Computed values

We ran r2SCAN on Ba2NiIrGa6 (space group R-3m) and found that its electrons per atom (filled shells, Ga 4s) is 1.2, its band centre from the Fermi level (filled shells, Ga 4s) is -6.59 eV, its electrons per atom (filled shells, Ga 4p) is 2.3 and its band centre from the Fermi level (filled shells, Ga 4p) is -3.27 eV.

When 3R-silver ferrite is calculated with r²SCAN+U, the electrons per atom (filled shells, Ag 4d) is 9.7, the band centre from the valence band top (filled shells, Ag 4d) is -3.27 eV, the electrons per atom (filled shells, Fe 3d) is 5.6, the band centre from the valence band top (filled shells, Fe 3d) is -6.26 eV, the electrons per atom (filled shells, O 2p) is 5.2 and the band centre from the valence band top (filled shells, O 2p) is -3.52 eV.

We ran r²SCAN+U shifted to the HSE06 gap on Na2LiNiCl6 (space group P1) and found that its refractive index at 589 nm (at 22° from b) is 0.88, its refractive index at 589 nm (at 56° from c) is 1.66 and its refractive index at 589 nm (at 40° from a) is 2.13.

When Y3Mg3AgAl2 (space group P-62m) is calculated with r2SCAN, the field gradient Vzz (Y) is -5.22 ×10²¹ V/m², the field gradient's asymmetry (Y) is 0.68, the field gradient Vzz (Mg) is -0.07 ×10²¹ V/m², the field gradient's asymmetry (Mg) is 0.66, the quadrupole coupling size (Mg) is 0.342 MHz and the highest NQR line (Mg) is 0.096 MHz.

We ran r2SCAN on Y3Pd2Pt (space group P21/m) and found that its plasma frequency is 3.36 eV, its rms Fermi velocity is 3.98 ×10⁵ m/s, its resistivity times mean free path is 18.4 ×10⁻¹⁶ Ω m², its lowest plasma frequency is 2.75 eV, its highest plasma frequency is 3.92 eV and its resistivity times mean free path along best axis is 14.0 ×10⁻¹⁶ Ω m².

We ran r²SCAN+rVV10 on Cr2SeSBr2 (space group Pmm2) and found that its formation energy is -0.99 eV/atom.

When Ca2YRuO6 (space group P21/c) is calculated with r2SCAN, the elastic constant (C46) is 7.1 GPa.

We ran r2SCAN on PtAgZn4 (space group C2/m) and found that its width of hyperbolic range is 0.00 eV and its mean interband ε2 from 800 to 2500 nm is 38.